Computed values

* gas-phase dissociative electron attachment e⁻ + MnCp(C2H4)(CO)2 → MnCp(CO)2⁻ + C2H4: r2SCAN-D4//ωB97X-D3(BJ) (remark: not checked against measurements; the double hybrid and the other functionals disagree) thermochemical onset at 0 K -0.14 eV
* reaction Co(EtCp)* → Co* + (EtCp)* on Co/Si-terminated CoSi2(110): optB88-vdW//rev-vdW-DF2 (remark: the same calculation in rev-vdW-DF2 missed its lab check) energy barrier for the surface reaction from the adsorbed initial state 0.48 eV
* CHOH adsorbed on the (131) surface of C54-phase TiSi2 with mixed Si/Ti termination (lattice parameters a < b < c): rev-vdW-DF2 net adsorbate charge (Bader partitioning of the electron density) -1.19 e, Δφ on adsorption at 1.11 nm² per adsorbate -0.30 eV, upper end of the adsorbate's harmonic vibrational spectrum 3567 cm⁻¹
* the reaction SiHI3* → SiHI2* + I* on Mo/Si-terminated tetragonal MoSi2(110): harmonic transition-state theory on RPBE//rev-vdW-DF2 (remark: it probably has a faster way to split; further bonds break past the saddle) log₁₀ of the forward rate constant kf (s⁻¹) at 200 °C 9.5, log₁₀ of the forward rate constant kf (s⁻¹) at 300 °C 10.0, log₁₀ of the forward rate constant kf (s⁻¹) at 400 °C 10.4, log10 of the reverse rate constant in s⁻¹ at 300 °C, per site at unit coverages 4.1, log10 of the reactive uptake coefficient per gas-surface collision at T = 300 °C 0.0
* the reaction MoO2NBr* → MoO2Br* + N* on Mo/N-terminated β-Mo2N(001): RPBE//rev-vdW-DF2 energy barrier for the surface reaction from the adsorbed initial state 0.81 eV
* B at a subsurface interstitial site of the Al/Rh-terminated RhAl(110) surface, 1.3 B atoms/nm², lowest-energy site within 2.15 Å below the surface: rev-vdW-DF2 maximal displacement magnitude among host atoms 1.19 Å, energy cost of distorting the host lattice 1.62 eV
* interstitial O near the interface of amorphous Al2O3 on β-Ga2O3(-201), 0.7 Å into the β-Ga2O3 from interface 1, bonded to 3 Ga at charge +1, bonded to 3 Ga at charge -2: HSE06 (remark: one site in one model; its depth differs with its charge) total spin magnetic moment (q = -1) 1 μB, nearest-neighbour distance of the O atom (O–Ga), q = -1 1.982 Å, atomic charge of O in the intrinsic atomic orbital basis, charge state -1 -0.54 e, highest Hirshfeld atomic spin density, on O, q = -1 0.65 μB
* F-covered amorphous Al2O3 (7.2 F atoms/nm²), ligand transfer F* + NbCl5 → Cl* + NbFCl4, which hands Cl to a top Al atom (originally bonded to 2 O and 2 F), surface area of 1.11 nm² per cell: HSE06-D3(BJ)//r2SCAN+rVV10 (remark: r2SCAN+rVV10 missed its lab check on barriers; a higher saddle may lie on the way; one patch of a glass that a learned potential made; the surface is metastable, as it has a lower form) intrinsic activation energy (relative to the adsorbed reactant) 0.70 eV, transition state energy with respect to the separated reactants -0.84 eV, reverse activation energy from the adsorbed products 0.17 eV, overall activation barrier including product desorption (maximum energy increase from any state to a subsequent one) 1.53 eV
* rock salt ZnS with Ca on 25% of the cation sites, stress-free, one quasi-random Zn36Ca12S48 cell: HSE06 on r2SCAN+rVV10 geometries (remark: the same calculation in r2SCAN+rVV10 missed its lab check) energy above the wurtzite phase 290.3 meV per formula unit
* Si(100)-(2×1), with one H on each dimer atom, reaction Si-H* + Fe(iPr-amd)2 → Si-Fe(iPr-amd)* + HiPr-amd (ligand exchange on a hydrogen-ended surface; iPr-amd = N,N'-diisopropylacetamidinato), 1.18 nm² cell: r2SCAN+rVV10 (remark: not checked against measurements; crowded by its periodic images) activation barrier from the adsorbed state 0.60 eV, ETS relative to separated reactants -0.29 eV, reverse activation energy from the adsorbed products 0.78 eV
* SiHCl2 adsorbed on the O-precovered (12.9 nm⁻²), Si-terminated (112) surface of tetragonal WSi2, in-plane cell area 1.24 nm²: rev-vdW-DF2 (remark: this method missed its lab check on clean surfaces; the surface itself rearranges; an adsorbed state may be short-lived; may include a further rebuilding of the surface) coverage-induced change in adsorption energy from the clean surface (positive if weaker) 0.66 eV
* wurtzite aluminum nitride, Ta atom occupying an Al lattice site, charge +1, spin 1/2, about Cs symmetry, nucleus: Al with 4 N at 1.87 to 1.91 Å, 3.03 Å from the atom with the most spin: PBEsol on HSE06 geometries (remark: the sign means little, as η is near 1) ²⁷Al quadrupolar coupling constant 4.68 MHz
* HF(aq) with H3O⁺(aq) cleaving the Si-Si bond of SiH2-Si on an edge of a ten-atom silicon cluster capped with H modelling a (100) surface, explicit solvation by 3 extra waters, 1 molar etchant in preassociated form, direct channel, not via an adduct: LC-ωPBE-D3(BJ)/SMD//B3LYP-D4 (remark: this method missed its lab check) Gibbs free energy of the reactant complex relative to the separated reactants at 25 °C 25.6 kJ/mol, activation free energy with respect to the isolated reactants at 25 °C (Si–Si scission with Si–F formation and 4 H transfers) 144.7 kJ/mol, relative Gibbs energy of the post-reaction complex (25 °C, separated reactants as zero) -19.3 kJ/mol
* gaseous SnCl(NMe2)2, name: chlorobis(dimethylamido)tin: G0W0@ωB97X-D3(BJ)//ωB97X-D3(BJ) (remark: not checked against measurements) electron binding energy of occupied level 13, numbered downward from the highest with degenerate levels taken together 13.9 eV, electron binding energy of occupied level 14, numbered downward from the highest with degenerate levels taken together 14.1 eV, electron binding energy of occupied level 15, numbered downward from the highest with degenerate levels taken together 15.2 eV, electron binding energy of occupied level 16, numbered downward from the highest with degenerate levels taken together 15.5 eV, electron binding energy of occupied level 17, numbered downward from the highest with degenerate levels taken together 15.9 eV, electron binding energy of occupied level 18, numbered downward from the highest with degenerate levels taken together 16.7 eV
* Al(C2H5)Cp adsorbed on Al-terminated Ni2Al3(10-11): rev-vdW-DF2 (remark: an adsorbate's ring lies on the surface, and has nearly left its metal) net adsorbate charge (Bader partitioning of the electron density) -1.69 e, Δφ on adsorption at 1.21 nm² per adsorbate -0.06 eV, upper end of the adsorbate's harmonic vibrational spectrum 3098 cm⁻¹
* Si2N2O (space group Cmc21), sinoite structure, axes c < b < a, in tension along [100], other stresses relaxed: r²SCAN lateral strain ε_lat parallel to [010] at 1% axial extension -0.3 %, lateral strain ε_lat parallel to [010] at 2.5% axial extension -0.8 %, lateral strain ε_lat parallel to [010] at 5% axial extension -1.6 %, lateral strain ε_lat parallel to [010] at 7.5% axial extension -2.5 %, lateral strain ε_lat parallel to [010] at 10% axial extension -3.4 %, lateral strain ε_lat parallel to [010] at 12.5% axial extension -4.3 %
* elementary step SiH2Cl2* → SiH2Cl* + Cl* on the Cl-precovered (9.1 per nm²) Si-terminated NbSi2(10-12) surface, in-plane cell area 1.53 nm²: optB88-vdW//rev-vdW-DF2 (remark: the same calculation in rev-vdW-DF2 missed its lab check on clean surfaces' barriers; the surface itself rearranges; the layer rearranges into a lower form than its reference; an adsorbed state may be short-lived; it may split as it lands; the layer has a lower arrangement that the search missed; counts from the reactant's rearranged layer; the top may be too high, as its layer is in a higher form than the reactant's; the search may have missed a lower arrangement of the layer; may include a further rebuilding of the surface; only an estimate, as no saddle converged) energy barrier for the surface reaction from the adsorbed initial state 1.95 eV
* surface decomposition of CH3CH2CH3* to CH3CH2CH2* + H* on the Al termination of NiAl(100): RPBE//rev-vdW-DF2 (remark: the reactant is unbound in this method, so this means little) energy barrier for the surface reaction from the adsorbed initial state 1.14 eV
* additional Ir atom in carbon-doped oxide (SiCOH) with one methyl per Si atom, most stable site in each amorphous cell, cell-averaged: r2SCAN+rVV10 on r2SCAN geometries (remark: not checked against measurements; the glass is a bond-switching model) (0/+) donor level above the valence band 2.41 eV, (−/0) acceptor level above the valence band 3.66 eV
* MoCl5* → MoCl4* + Cl* on Mo(321) precovered with 10.8 H/nm², in-plane cell area 1.11 nm²: r2SCAN+rVV10//rev-vdW-DF2 (remark: the same calculation in rev-vdW-DF2 missed its lab check on clean surfaces' barriers; the saddle has no imaginary mode on a rigid slab; the layer rearranges into a higher form than its reference, and a lower one may exist; the clean surface was searched harder than the layer; the clean surface's value is doubtful; further bonds break past the saddle) TS energy shift, covered minus clean surface, gas-referenced 2.05 eV
* baddeleyite (zirconia), Mo atom occupying a Zr lattice site, charge 0, spin 1, about C1 symmetry, nucleus: Zr with 7 O at 2.05 to 2.28 Å, 3.43 Å from the atom with the most spin: PBEsol on HSE06 geometries (remark: hardly checked against measurements for such a metal; the isotropic part lacks core polarization) axial hyperfine parameter b of ⁹¹Zr (defined by A∥ = a + 2b) -0.51 MHz
* In-Ga-O in the amorphous phase (In:Ga at. ratio 1:2), O atom (bonded to 2 In and 1 Ga at 1.81 to 2.10 Å), quenched structure 8, no defects: LAK on r2SCAN geometries (remark: such values missed their lab check; a learned potential made the glass) electric quadrupole coupling constant C_Q of the O-17 nucleus 4.42 MHz
* fully strained Al0.25Ga0.75N epilayer on GaN(0001), interstitial H (charge +1; 2.8 Å into the GaN from the interface at the N face (000-1) of GaN; nearest its centre are H at 0.0 Å, N at 1.0 Å and Ga at 2.0 Å) in a stack: PBEsol on HSE06 geometries (remark: atoms' shifts narrowly missed their lab check; one small model of the interface; the alloy is an ordered stand-in) change in initial-state N 1s binding energy caused by the defect at one atom 1.0 Å from its centre 0.70 eV, change in initial-state Ga 2p binding energy caused by the defect at one atom 2.0 Å from its centre 1.17 eV, defect-induced Ga 2p core-level binding energy shift (initial-state approximation, mean of 3 atoms at 2.4 Å from the defect centre) 0.34 eV, defect-induced N 1s core-level binding energy shift (initial-state approximation, mean of 2 atoms at 2.6 Å from the defect centre) 0.58 eV, change in initial-state N 1s binding energy caused by the defect at one atom 2.7 Å from its centre 0.59 eV, defect-induced N 1s core-level binding energy shift (initial-state approximation, mean of 2 atoms at 3.2 Å from the defect centre) 0.32 eV
* Te-doped InN (P63mc, 6.25% of N sites substituted, 2.0×10²¹ cm⁻³), periodic neutral impurities, r2SCAN lattice of the undoped host, spin-orbit coupling neglected: r²SCAN (remark: not checked against measurements) Fermi energy above the conduction band edge for jellium doping of the pure host to the same electron density 2.067 eV
* amorphous SiO2 with 4.1 OH per nm², etch step (*O)3SiF + PF5(g) → (*O)2SiF2 + *OPF4 (PF5 breaking the Si-O back bond), at the Si that starts bonded to F at 1.58, O at 1.60, O at 1.61 and O at 1.63 Å, whose 1.60 Å bond breaks, 1.45 nm² cell: RPBE//r2SCAN+rVV10 (remark: not checked against measurements; one patch of a glass that a learned potential made; one site of one small amorphous model; the reference surface relaxed to a lower form; the surface is metastable, as it has a lower form) E_ads = E(surface + reactant) − E(surface) − E(reactant) 0.24 eV, product energy relative to the separated reactants 1.09 eV, ΔEr for the best of the sites examined (separated reactants to product) -0.63 eV
* an O vacancy near the interface of SiO2 on relaxed Si0.25Ge0.75(001), 3.1 Å into the amorphous SiO2 from interface 1, at a site bonded to 2 Si: HSE06 (remark: one site in one model; one charge is only metastable; not converged with the cell's size; this method missed its lab check; includes rebonding) mass-weighted atomic displacement on charge capture or emission, ΔQ (+1/0) 11.8 amu^½ Å
* AlP (F-43m) with Se replacing 3.12% of the P atoms (7.6×10²⁰ cm⁻³), periodic neutral impurities, r2SCAN lattice of the undoped host, spin-orbit coupling neglected: HSE06 on r2SCAN geometries (remark: not checked against measurements) number of free electrons donated by each dopant atom 1, calculated bandgap of the undoped material 2.285 eV
* ordered Hf0.5Zr0.5O2 (space group Pc), La atom occupying a Hf lattice site paired with a Ta atom occupying a Hf lattice site, polar orthorhombic phase, Hf and Zr in alternate (001) planes, charge +1, spin 1/2, about C1 symmetry, nucleus: Zr with 7 O at 2.01 to 2.33 Å, 2.1 Å from the atom with the most spin: r2SCAN on HSE06 geometries (remark: a lower, rearranged state exists; the isotropic part lacks core polarization; in a test radical the isotropic part was over 25% off the all-electron value) axial hyperfine parameter b of ⁹¹Zr (defined by A∥ = a + 2b) 0.80 MHz
* zircon-type hafnium silicate, Sb atom occupying a Hf lattice site, charge -2, spin 1/2, about D2d symmetry, nucleus: O with 1 Si at 1.65 Å and 2 Hf at 2.08 to 2.21 Å, 4.31 Å from the atom with the most spin, mean of 4 alike: DD-PBE0 on HSE06 geometries (remark: this charge is never the stable one) isotropic part of the ¹⁷O hyperfine tensor -3.02 MHz, anisotropic ¹⁷O hyperfine coupling constant b (A∥ = a + 2b) -0.34 MHz, e²qQ/h for ¹⁷O 3.00 MHz, Voronoi atomic spin population ρ 0.002 electrons
* aluminum arsenide (space group F-43m), recoil event initiated on the aluminum sublattice, primary knock-on atom with 4 bonds to As, given 22.6 eV of kinetic energy along [-1 -0.72 0.65], 11° from head-on with a bonded neighbor, aimed 0.5 Å wide of the As atom 2.4 Å ahead, one 144-atom simulation at 0 K: r²SCAN (remark: not checked against measurements) maximum potential energy along the trajectory relative to the perfect crystal 18.74 eV
* Ga-Zn-O in the amorphous phase (Ga:Zn at. ratio 1:2), O atom (bonded to 2 Ga and 1 Zn at 1.89 to 1.97 Å), quenched structure 5, no defects: r2SCAN with semicore states (remark: such values missed their lab check; a learned potential made the glass) electric quadrupole coupling constant C_Q of the O-17 nucleus 4.19 MHz
* amorphous phase of InGaZnO4 (270 K/ps quench), O atom (neighbours Zn at 1.91 Å (which has 4 O), In at 2.10 Å (5 O), Zn at 2.14 Å (5 O), In at 2.31 Å (5 O)), defect-free, melt-quenched sample 7, broadened by 1 eV, energy scale aligned to the experimental peak of ZnO: r2SCAN with a full core hole (remark: not checked against measurements; a learned potential made the glass) oxygen K-edge photoabsorption cross section at peak 1 of 2 1.00 Mb, absolute height of the 2nd of 2 peaks in the oxygen K-edge absorption spectrum 0.74 Mb